DFT results

Task: estimate the r2SCAN+rVV10 result for polar orthorhombic (Pca21) ZrO2 with Mg on 3.12% of the cation sites and Ta on 6.25% of the cation sites (stress-free, one quasi-random Zr29Ta2MgO64 cell).
Answer: average dynamical charge of Ta, Born (transverse) 6.28 e, average dynamical charge of Zr, Born (transverse) 5.37 e, average dynamical charge of Mg, Born (transverse) 2.42 e and average dynamical charge of O, Born (transverse) -2.67 e

Task: estimate the r2SCAN+rVV10 result for the polar Pca2₁ phase of Hf0.5Zr0.5O2 with 6.25 cat.% Ta and N on 3.12% of anion sites (stress-free, one quasi-random Hf15Zr15Ta2O62N2 cell).
Answer: average dynamical charge of Ta, Born (transverse) 6.07 e, average dynamical charge of Hf, Born (transverse) 5.27 e, average dynamical charge of Zr, Born (transverse) 5.34 e, average dynamical charge of O, Born (transverse) -2.66 e and average dynamical charge of N, Born (transverse) -3.23 e